compound, space group, system, method, remark, result, measured
CsRb2Bi, Fm-3m, -, PET-OMat-S (machine-learned potential), without LO-TO splitting, highest optical phonon frequency at Γ 67 1/cm, -
Cd₃HgS₃Te, R3m, -, GGA-PBEsol, -, elastic constant C33 83.71 GPa; elastic constant C44 13.61 GPa; Poisson's ratio from the Hill-averaged bulk and shear moduli 0.369; isotropic aggregate V_P 3.587 km s⁻¹; v_t (polycrystal) 1.634 km s⁻¹; Θ_D (elastic) 182.7 K, -
IrPSe, Pmn2₁, -, r²SCAN, -, volume 17 Å³/atom, -
CuGaAl, P4/nmm, -, r²SCAN, -, formation enthalpy -0.2 eV atom⁻¹, -
CaIrP, P6̄m2, -, HSE, -, electronic DOS in a window of about ±0.2 eV centered on the Fermi energy 0.510 states/eV per atom; average electron speed at the Fermi level 6.106 10⁵ m/s, -
Cs₂KCuF₆ double perovskite, -, -2.4% biaxial strain in the (111) plane, HSE12, without LO-TO splitting, highest optical phonon frequency at Γ 517 1/cm, -
ScZrGa, I4mm, -, HSE, -, lowest Γ-point phonon frequency excluding acoustic modes (imaginary reported as negative) 152.1 1/cm, -
Co₈AgPd, C2/m, -, r²SCAN, -, formation enthalpy 0.1 eV atom⁻¹, -
RuCu₇, P4/mmm, -, GGA-PBEsol, -, lowest Γ-point phonon frequency excluding acoustic modes (imaginary reported as negative) 122.9 1/cm; phonon-limited basal-plane resistivity at 300 K 20.15 μΩ-cm; 300 K lattice-scattering resistivity along c 20.81 μΩ-cm; e-ph coupling constant 0.268; electronic MFP λ_e (T = 300 K) 6.235 nm, -
Sr₄TeSI₂, P2/m, -, r²SCAN, -, D_calc 4.568 g/cm3; mean nearest-neighbour (NN) spacing 3.131 Å; cell parameter a 7.966 Å; cell parameter along the b axis 4.549 Å; c-axis lattice parameter 8.093 Å; angle between the a and c axes of the conventional cell 108.8 deg, -
ZnGa₂STe₂Se, P1, -0.8% biaxial strain in the (100) plane, PET-MAD-S 1.6 (machine-learned potential), -, volume 26 Å³/atom, -
Rb₂PbSb₂, Ibam, -, vdW-DF-C09, -, volume 43 Å³/atom, -
MgLaCuAu, R3m, on the lattice of MgLaPtAu, GGA-PBEsol, -, electronic DOS in a window of about ±0.2 eV centered on the Fermi energy 0.656 states/eV per atom; average electron speed at the Fermi level 4.906 10⁵ m/s; free-carrier plasma energy averaged over all directions 4.831 eV; in-plane Drude plasma frequency 5.477 eV; unscreened plasma frequency along c 3.167 eV; ⟨ρλ⟩ (orientational average) 11.94 10⁻¹⁶ Ω m², -
BaVN₂, P4/nmm, -, r2SCAN+rVV10, -, formation enthalpy -1.2 eV atom⁻¹, -
ZrS2, Pbca, -, r²SCAN, -, cell parameter a 6.188 Å; cell parameter along the b axis 12.10 Å; c-axis lattice parameter 6.450 Å; D_calc 4.271 g/cm3; mean nearest-neighbour (NN) spacing 2.541 Å, "ZrS2 (hexagonal, P-3m1): density = 3.82 g/cm³ (theoretical density)"
HfZrCO, P4/mmm, -, HSE, -, calculated band gap E_g 0.0 eV, -
CaMo₂O₄, I4₁/amd, -, rSCAN, -, calculated band gap E_g 1.0 eV, -
La2SbO2, I4/mmm, -, r²SCAN, -, formation enthalpy -3.0 eV atom⁻¹, -
SiGeO₄, Pnc2, -, GGA-PBEsol, -, calculated band gap E_g 3.3 eV, -
Mg₃W₂N₆, I4/mmm, -, r²SCAN, -, electronic DOS in a window of about ±0.4 eV centered on the Fermi energy 0.067 states/eV per atom, -
Zn₂SeTe, P3m1, -, PET-OMAD-S (machine-learned potential), -, formation enthalpy -0.5 eV atom⁻¹, -
CsBaF₃, R3c, -, r2SCAN+SOC, -, volume 25 Å³/atom, -
Sc2PC, R-3m, -, MACE-MPA-0 (machine-learned potential), -, volume 15 Å³/atom, -
ScInN2, P-4m2, +1.5% uniaxial strain along [001], rSCAN, -, total energy per atom referenced to zero strain 0.662 meV per atom; stress along the uniaxial loading direction (positive for tension) 1.205 GPa, -